Within r²SCAN, an O atom (bonded to 2 In and 1 Ga; to 3 In without the defect; 3.65 Å from the defect) at interstitial H (charge -1; as a hydroxyl; nearest metals Zn at 2.5 Å, In at 2.5 Å, In at 2.6 Å, Zn at 2.6 Å and In at 3.6 Å) in amorphous InGaZnO4 of low density (5.24 g/cm³) (remark: not checked against measurements; a learned potential made the glass; metals trap two of the electrons, and in HSE06 such forms are almost never as stable as charge +1; includes a lasting rearrangement of the glass; without the cell's charged background, about 0.2 eV higher per unit of positive charge; with the core hole its sign may differ) is found to have an initial-state O 1s core-level shift (CLS) from the mean O binding energy in the defect-free film of -0.07 eV and an initial-state O 1s core-level binding energy shift relative to the same atom in the defect-free structure of 0.09 eV.